Calculated properties

| Formula | System | Theory | Remark | Result |
|---|---|---|---|---|
| N on O's site in amorphous In-Zn oxide (In:Zn = 1:5) | at an O site originally bonded to Zn at 2.08 Å, Zn at 2.08 Å, In at 2.20 Å, In at 2.31 Å | HSE | a learned potential made the glass; not checked against measurements, and a related check on crystals missed; a single hole may be bound too weakly; one site in one model | trap depth E_c − E_t (+1/0) 0.59 eV; trap depth E_c − E_t (0/-1) 0.86 eV; trap level E_t − E_v (+1/0) 1.50 eV; trap level E_t − E_v (0/-1) 1.23 eV |
| vacant O site in low-density amorphous InGaZnO4 (mass density 5.53 g/cm³) | 168-atom supercell, sample 3 | r²SCAN | a learned potential made the glass; not checked against measurements; the RPA puts such levels lower in energy | E_C − ε(+2/0) with each charge state at its lowest-energy site -0.36 eV |
| one N atom replacing one O atom in amorphous Ga-Zn oxide (Ga:Zn atomic ratio 1:2) | on the site of a host O formerly bound to Zn (1.96 Å), Zn (1.97 Å), Zn (1.99 Å) and Zn (2.00 Å) | HSE | a learned potential made the glass; not checked against measurements, and a related check on crystals missed; the RPA puts such levels lower in energy; one site in one model | trap depth E_c − E_t (+1/-1) 1.50 eV |
| missing oxygen atom in amorphous In-Ga-Zn oxide with In, Ga and Zn in the atomic ratio 1:4:1 | mean of the values at the individual sites | DD-PBE0 | a learned potential made the glass; not checked against measurements; some of its traps are shallow in r2SCAN, and may ionise in a larger cell | trap depth E_c − E_t (+2/0) 0.65 eV; +2/0 defect level depth below the conduction band edge (positive = below E_C), after any hop to a lower-energy site in each charge state 0.60 eV; depth of the +2/0 charge-transition level below the conduction-band minimum, same site for both charge states 0.80 eV |
| Cl on O's site in amorphous In-Zn oxide (In:Zn = 1:1) | at an O site originally bonded to In at 2.10 Å, In at 2.14 Å, In at 2.17 Å, In at 2.18 Å | HSE06 (relaxed in HSE06) | a learned potential made the glass; not checked against measurements; one site in one model; includes a lasting rearrangement of the glass | trap depth E_c − E_t (+1/-1) -1.26 eV |
| one N atom replacing one O atom in amorphous Ga-Zn oxide (Ga:Zn atomic ratio 1:5) | O site originally coordinated by two Ga at 1.80 and 1.82 Å and one Zn at 1.96 Å | r²SCAN | a learned potential made the glass; not checked against measurements, and a related check on crystals missed; a single hole may be bound too weakly; one site in one model; includes a lasting rearrangement of the glass; the holes would rather be in the valence band | trap depth E_c − E_t (+1/0) 1.52 eV; trap level E_t − E_v (+1/0) -0.14 eV |
| interstitial H in amorphous In-Ga oxide (In:Ga = 3:1) | mean over samples | HSE | a learned potential made the glass; not checked against measurements; the RPA puts such levels lower in energy | +1/-1 charge-state transition level measured downward from the CBM (each charge at its preferred site, non-hydride configurations excluded at -1) -1.19 eV |
| Al replacing B next to a vacant N site in a free-standing h-BN monolayer | - | dielectric-dependent range-separated hybrid r²SCAN | the conduction band edge is a weakly bound state; such values missed their lab check | trap depth E_c − E_t (+1/0) 4.88 eV; trap depth E_c − E_t (0/-1) 2.04 eV |
| peroxide defect formed by hole self-trapping (charge state +2) in amorphous In-Ga-Zn-O (In:Ga:Zn = 5:1:3) | within a few angstroms of a valence-band-edge oxygen atom, originally with one zinc neighbor at 1.89 Å and indium neighbors at 2.07, 2.24 and 2.24 Å | HISS | a learned potential made the glass; not checked against measurements, and a related check on crystals missed; one site in one model | trap depth E_c − E_t (+2/0) 1.66 eV; trap level E_t − E_v (+2/0) 1.15 eV |
| fluorine-on-oxygen substitutional defect in amorphous indium-gallium-zinc oxide (In:Ga:Zn molar ratio of 3:1:2) | at an O site with original In–O bond lengths of 2.07, 2.13 and 2.15 Å | HSE06 (relaxed in HSE06) | a learned potential made the glass; not checked against measurements; one site in one model; the ion has left its site, so it's more like an interstitial near a neutral vacancy | trap depth E_c − E_t (+1/-1) -0.93 eV |
| nitrogen-on-oxygen substitutional defect in amorphous indium-gallium-zinc oxide (In:Ga:Zn molar ratio of 2:3:1) | O site coordinated by one Ga (1.86 Å), one Zn (2.05 Å) and two In (2.10, 2.30 Å) in the pristine host | HISS | a learned potential made the glass; not checked against measurements, and a related check on crystals missed; a single hole may be bound too weakly; one site in one model | trap depth E_c − E_t (+1/0) 0.62 eV; trap depth E_c − E_t (0/-1) 1.71 eV; trap level E_t − E_v (+1/0) 2.83 eV; trap level E_t − E_v (0/-1) 1.73 eV |
| interstitial H in amorphous In-Ga-Zn oxide (In:Ga:Zn = 1:1:2) | 162-atom sample no. 4 | HISS | a learned potential made the glass; not checked against measurements | +1/-1 charge-state transition level measured downward from the CBM (each charge at its preferred site, non-hydride configurations excluded at -1) -0.54 eV; E_C − ε(+1/-1) with each charge state at its lowest-energy site -0.13 eV |